First-principles data

- cubic Mo (Im-3m, #229), substitutional Ru-Cl pair (both on Mo sites), supercell size: 108 sites: RPBE on rescaled r2SCAN geometries (remark: the same calculation in r2SCAN missed its lab check on indium's pairs in Cu and Ag) binding energy (of the most stable configuration found, positive if they attract) 0.320 eV
- orthorhombic NiSi (Pnma, #62), Pt-N complex (substitutional Pt and off-center substitutional N on two Ni sites), MnP-type, 96-site supercell, r = 3.45 Å (lattice-site spacing 3.34 Å), sharing 1 host neighbour(s), N environment 3 Si, 1 Ni: RPBE on rescaled r2SCAN geometries (remark: not checked against measurements; may include binding to the vacancy beside N) binding energy (positive if they attract) 0.119 eV
- cubic Al (Fm-3m, #225), substitutional Cu-Ti pair (both on Al sites), separated by 2.91 Å, their lattice sites by 2.82 Å, 4 host atoms adjacent to both, 108-site supercell: PBEsol on rescaled r2SCAN geometries (remark: the same calculation in r2SCAN missed its lab check on indium's pairs in Cu and Ag; may not be converged with the k-mesh) binding energy (positive if they attract) -0.051 eV
- single Sr atom on free-standing ML 1T-HfS2 with a top-bottom S vacancy pair at the shortest possible separation: rev-vdW-DF2 on r2SCAN+rVV10 geometries (remark: the same calculation in r2SCAN+rVV10 missed its lab check) binding energy (at its deepest site, against the free atom, positive if bound) 2.97 eV, energy relative to the free atom (at the transition state for passing through) -1.13 eV, energy relative to an adatom on the pristine sheet (at its deepest site) 0.42 eV, energy relative to an adatom on the pristine sheet (at the transition state for passing through) 2.26 eV
- ruthenium (Ru) (P6₃/mmc, #194), pair of fluorine atoms substituting for ruthenium in off-center positions, 96-site supercell, 3.73 Å apart on lattice sites 3.79 Å apart, no shared host neighbours, each F beside 3 Ru: PBEsol on rescaled r2SCAN geometries (remark: the same calculation in r2SCAN missed its lab check on indium's pairs in Cu and Ag; may include binding to the vacancy beside F) binding energy (positive if they attract) 0.005 eV
- cubic Cu (Fm-3m, #225), substitutional Co-S pair (both on Cu sites), separated by 3.59 Å, their lattice sites by 3.57 Å, 4 host atoms adjacent to both, 108-site supercell: RPBE on rescaled r2SCAN geometries (remark: the same calculation in r2SCAN missed its lab check on indium's pairs in Cu and Ag) binding energy (positive if they attract) -0.053 eV
- Co (Fm-3m), C-N pair (interstitial C and interstitial N), 108-site supercell, 4.97 Å apart, sharing no host neighbours, C beside 6 Co, N beside 6 Co: PBEsol on rescaled r2SCAN geometries (remark: not checked against measurements) binding energy (positive if they attract) -0.036 eV
- RuAl (Pm-3m), C-N pair (interstitial C and interstitial N), CsCl type structure, 108-site supercell, 4.21 Å apart, sharing 1 host neighbour, C beside 2 Al and 4 Ru, N beside 2 Al and 4 Ru: RPBE on rescaled r2SCAN geometries (remark: not checked against measurements) binding energy (positive if they attract) 0.012 eV
- cubic NiAl (Pm-3m, #221), F_Ni–O_Ni defect pair, with both F and O off-center,, CsCl prototype, supercell of 108 sites, d = 2.57 Å, d_site = 2.86 Å, no host neighbours in common, F next to 4 Al, O next to 4 Al and 1 Ni: r2SCAN (remark: not checked against measurements; may include binding to the vacancies beside the guests; the interaction reaches far, so further shells and periodic images may matter) binding energy (positive if they attract) 1.189 eV
- single Se atom on suspended graphene containing a double vacancy: rev-vdW-DF2 on r2SCAN+rVV10 geometries (remark: barely checked against measurements) binding energy (at its deepest site, against the free atom, positive if bound) 4.45 eV